First-principles data

FeCo4Ni3B4 in Amm2, #38, Mn-on-Co substitution (next to 4 B, 2 Co and 9 Ni), sublattice concentration 1/12 / DFT (r2SCAN) / substitution energy -0.39 eV
W2SSe3 in Pmm2, Sb substituting for Se (site 1 of 3), 1 in 12 / HSE06+D3(BJ) (remark: doubtful: it includes the strain energy of another functional's geometry) / substitution energy 2.52 eV
MgZn3S4 in Pmm2, #25, Se-on-S substitution (next to 2 Mg and 2 Zn), sublattice concentration 1/16 / SevenNet-l3i5 (machine-learned potential) / substitution energy 0.36 eV
Pa3As4 in I-43d, #220, Sb-on-As substitution, sublattice concentration 1/16 / DFT (PBEsol) / substitution energy 1.16 eV
wolframite-type magnesium molybdate, Pd-on-Mo substitution, sublattice concentration 1/4 / hybrid DFT (HSE06) / substitution energy 9.46 eV
SrLa2O4 in Fd-3m, #227, Ba-on-La substitution, sublattice concentration 1/8 / r2SCAN+D3(BJ)-ATM / substitution energy 4.61 eV
chalcopyrite magnesium silicon arsenide, Nb-on-Mg substitution, sublattice concentration 1/16 / SevenNet-l3i5 (machine-learned potential) / substitution energy 1.98 eV
BaH5O3Cl in P4/nmm, #129, Y-on-Ba substitution, sublattice concentration 1/4 / r2SCAN+rVV10 / substitution energy 2.75 eV
Ba2InReO6 in Fm-3m, #225, Pb-on-In substitution, sublattice concentration 1/4 / DFT (PBEsol) / substitution energy 1.69 eV
wurtz-stannite copper zinc silicon sulfide, Pb-on-Zn substitution, sublattice concentration 1/4 / SCAN+rVV10 (remark: doubtful: it includes the strain energy of another functional's geometry) / substitution energy 1.56 eV
Au5Zn4Al in P4/mmm, #123, Ag-on-Zn substitution (next to 1 Al, 8 Au and 5 Zn), sublattice concentration 1/16 / MS-B86bl (remark: doubtful: it includes the strain energy of another functional's geometry) / substitution energy 0.19 eV
MgZnO2 in Pmma, #51, B-on-Zn substitution (site 1 of 2), sublattice concentration 1/8 / DFT (r2SCAN) / substitution energy 3.00 eV